| Compound | Symmetry | System | Functional | Remark | Result |
|---|---|---|---|---|---|
| (11-20) KRuTeO6 surface | P312 | 7.8 Å thick film | DFT-PBEsol | not the ground state; doubtful | γ_surf 0.40 J/m^2 |
| Sr2Rh4InAs3 | C222 | Pt substituting for Rh (site 2 of 3), 1 in 12 | DFT-HSE06 | - | density of states within about 0.4 eV of the Fermi energy 0.434 states/eV per atom |
| (11-20) TaFeGe surface | P63mc | 6.1 Å thick film | DFT-PBEsol | doubtful | computed electronic band gap 0.00 eV |
| Cu3NbS2Te2 | Cmm2 | neutral Nb interstitial, 32-atom cell | DFT-r2SCAN | - | M_tot per cell 1 μB; highest spin moment of any atom 0.451 μB |
| Cd2Hg3ZnSe6 | P3m1 | neutral mercury vacancy (site 2 of 3), 36-atom supercell, referenced to the pure elements | DFT-r2SCAN | - | ΔE_f 2.19 eV |
| Sc4SiSe3 | I4/mmm | - | HSEsol | - | computed electronic band gap 0.00 eV |
| (11-20) Sc2SeS surface | R3m | 5.5 Å thick film | r2SCAN+rVV10 | - | computed electronic band gap 0.00 eV |
| Mg14InGa | P4/mmm | aluminum at the gallium position, 1 in every 4 substituted | DFT-PBEsol | doubtful | density of states within about 0.4 eV of the Fermi energy 0.387 states/eV per atom |